r2SCAN run on BaGdO3 (space group Imma) finished: absolute value of the nuclear quadrupole coupling constant of gadolinium = 116 MHz, highest-frequency Gd NQR line = 59.2 MHz
r2SCAN+rVV10 run on VSeCl (space group C2/m) finished: principal EFG component V_zz at the Cl site = -4.19 ×10²¹ V/m², electric field gradient asymmetry η at the chlorine nucleus = 0.63, absolute value of the nuclear quadrupole coupling constant of chlorine = 8.28 MHz, highest-frequency Cl NQR line = 4.40 MHz